| Compound | Symmetry | Theory | R at λ = 450 nm [%] | R at λ = 550 nm [%] | R at λ = 633 nm [%] | R at λ = 650 nm [%] |
|---|---|---|---|---|---|---|
| ScMg2Au2Zn2 | R-3m | r2SCAN | 47 | 50 | 58 | 61 |
| Zn2Cu | Cmcm, no. 63 | r2SCAN | 63 | 52 | 64 | 74 |
| ordered PtGa0.75Al0.25 | R3, no. 146 | r2SCAN | 52 | 51 | 47 | 49 |
| Au3PdLa2Si4 | P-4m2, no. 115 | r2SCAN | 51 | 50 | 49 | 48 |
| Ba3Ir2Ga3 | Cmcm | r2SCAN | 49 | 51 | 51 | 52 |
| Pt8W | I4/mmm, no. 139 | r2SCAN | 71 | 69 | 69 | 70 |
| In2Sn | Fm-3m | r2SCAN | 75 | 61 | 67 | 69 |
| InAg2Ce | Fm-3m, no. 225 | r2SCAN | 40 | 43 | 56 | 59 |